KCu2H3 [Cmcm] by r²SCAN with spin–orbit coupling => r2SCAN+SOC band gap 1.86 eV